Computed values

With r2SCAN, we obtain for La3Ta2N6 (No. 139) (partner: MgO(001)) a work of adhesion to MgO(001) by r2SCAN of 0.54 J/m². With r2SCAN, we obtain for Hf2Ti2C3N (No. 160) (partner: MgO(001)) a work of adhesion to MgO(001) by r2SCAN of 1.97 J/m². With r2SCAN, we obtain for LaPtAlO (P4/nmm) (partner: MgO(001)) a work of adhesion to MgO(001) by r2SCAN of 1.24 J/m² and a wetting ratio with MgO(001) by r2SCAN of 0.62. Calculations on Hf7Ti2CdSn2 (No. 123) (partner: MgO(001)) with r2SCAN yield a work of adhesion to MgO(001) by r2SCAN of 1.89 J/m². Calculations on Ta3N (Fddd) (partner: MgO(001)) with r2SCAN yield a work of adhesion to MgO(001) by r2SCAN of 0.87 J/m² and a wetting ratio with MgO(001) by r2SCAN of 0.14. With r2SCAN, we obtain for TaOs4Al3 (No. 123) (partner: MgO(001)) a work of adhesion to MgO(001) by r2SCAN of 2.35 J/m². With r2SCAN, we obtain for Ta2Si (No. 140) (partner: MgO(001)) a work of adhesion to MgO(001) by r2SCAN of 1.09 J/m². Calculations on Hf9HgSn2 (No. 194) with r2SCAN yield a work of adhesion to MgO(001) by r2SCAN of 0.76 J/m². Calculations on Ta3W (Immm) (partner: MgO(001), face: (1 1 0)) with r2SCAN yield a work of adhesion to MgO(001) by r2SCAN of 1.42 J/m² and a wetting ratio with MgO(001) by r2SCAN of 0.22. Calculations on LaRhSiO (No. 129) (partner: MgO(001)) with r2SCAN yield a work of adhesion to MgO(001) by r2SCAN of 0.94 J/m².